* Co2NiSi6 (cobalt nickel silicide) (No. 65): PBEsol (remark: doubtful: it includes the strain energy of another functional's geometry) E − E(I4/mmm ordering) -3.018 meV/atom
* ZnCd2F2Br4 (No. 47): PBEsol+U E − E(I4/mmm ordering) -16.40 meV/atom
* FeNi2 intermetallic (No. 65): LDA (remark: doubtful: it includes the strain energy of another functional's geometry) E − E(I4/mmm ordering) -20.28 meV/atom
* PtPd2 intermetallic (No. 63): PBEsol E − E(I4/mmm ordering) -5.571 meV/atom
* AgZr2 intermetallic (No. 65): EAM (force field) E − E(I4/mmm ordering) 1.493 meV/atom
* PtNi2 (Cmcm): MACE-MPA-0 (machine-learned potential) E − E(I4/mmm ordering) -33.63 meV/atom
* Pb3S2Te (No. 63): r2SCAN+rVV10 E − E(I4/mmm ordering) -5.137 meV/atom